{"compound": "Co2PdTa4Se12", "space_group": "C2/m", "system": "relaxed using the r2SCAN functional, b the shortest axis and c the longest", "method": "r2SCAN with spin–orbit coupling + Boltzmann transport with a constant relaxation time", "remark": "the same calculation in r2SCAN missed its lab check on Hall coefficients for a constant mean free path; without dispersion, so weakly bound layers or chains may lie too far apart; its Fermi surface is small, so slight doping could change this greatly; may not be converged; so anisotropic that a polycrystal's value can lie far from the mean; numerically unsure, as it hardly conducts in one direction", "orientationally averaged weak-field ordinary Hall coefficient at 295 K [×10⁻¹⁰ m³/C]": -224}